DFT results

Compound & Space group & Case & Method & Remark & Change in relaxed ideal work of fracture per C atom (energy at the new surface minus that in the bulk, negative if embrittling) [eV] & Relative change in relaxed work of separation with respect to the pure crystal [%] & Griffith work of fracture after relaxation (both fracture surfaces together) [J/m2] \\
\hline
molybdenum silicide MoSi2 & I4/mmm, No. 139 & cleavage through a sheet of interstitial C in the (001) plane, C11b-type structure, C coverage 2.44 nm⁻² (1 per 4 in-plane primitive cells), neutral supercell, cut across a 1.33 Å interplanar gap, both faces Si-terminated & RPBE on rescaled r2SCAN geometries & not checked against measurements & -3.63 & -32.1 & 2.95 \\
Mo & Im-3m, No. 229 & cleavage through a sheet of interstitial C in the (100) plane, carbon sheet concentration 2.52/nm², equivalent to 1 in every 4 primitive planar cells, neutral supercell, split at an interlayer distance of 1.58 Å & PBEsol on rescaled r2SCAN geometries & not checked against measurements; may be of another magnetic state & -2.54 & -14.7 & 6.04 \\